- monoclinic hafnium oxide, F_{O}–H_{i} center, O site, CN = 4 (Hf), d_avg = 2.20 Å, M = 1 μB (q = -1), 0 μB (q = -2), metastable at q = -1: HSE06 + one-dimensional multiphonon theory (remark: it has rearranged away from the named sites; one charge is never the lowest (negative U); such values missed their lab check badly, and real capture can be far faster) direct multiphonon electron capture cross-section at 300 K, charge state -1 1.6e-16 cm², direct multiphonon electron capture cross-section at 150 K, charge state -1 3.1e-17 cm², direct multiphonon electron capture cross-section at 450 K, charge state -1 3.5e-16 cm², direct multiphonon electron capture coefficient at 300 K for the defect in charge state -1 1.5e-09 cm³/s, Ea of the electron capture cross section around 300 K, defect initially in charge state -1 0.05 eV
- β-silicon nitride (space group P63/m, no. 176), Mg_{Si}–V_{N} center, N site, CN = 3 (Si), d_avg = 1.73 Å, M = 0 μB (q = +1), 1 μB (q = 0): DD-r²SCAN + one-dimensional multiphonon theory with HSE06 coupling (remark: one charge is never the lowest (negative U); from an extrapolated curve; other routes probably dominate; such values missed their lab check badly, and real capture can be far faster) direct MPE hole capture cross section at 300 K (initial charge 0) 1e-16 cm²
- InGaZnO4 (IGZO) (space group P2/m, no. 10), Ag_{Ga} center, cation-ordered structure, total magnetic moment 0 μB for q = 0 and 1 μB for q = -1: DD-r²SCAN + one-dimensional multiphonon theory with HSE06 coupling (remark: such values missed their lab check badly, and real capture can be far faster) direct multiphonon electron capture cross-section at 300 K, charge state 0 2.1e-18 cm²